[revTPSS] SnCrTe3, sheet: E_vac − E_VBM = 4.79 eV
[RPBE] ordered W0.5Mo0.5Si2 [Cmmm], (010) slab, 15.6 Å thin film: E_vac − E_F = 4.38 eV